Zn2SnO4 (P4122) with Mo at 3.12% of the Zn positions and a dopant density of 7.7×10^20 cm^-3, periodic neutral impurity centers, 6 O in the first coordination shell, pristine r2SCAN lattice vectors, non-SOC calculation | r2SCAN (remark: not checked against measurements) | calculated mean energy of the majority-spin Mo d level in the gap above the valence band edge 1.74 eV | calculated low-energy edge of the majority-spin molybdenum d level in the forbidden gap, referenced to the valence band top 1.55 eV | calculated top of the spin-majority Mo d states within the gap relative to the valence band maximum 1.88 eV | fractional occupation of the majority-spin Mo d level within the gap 100 % | Mo weight of the majority-spin Mo d level in the band gap 79 %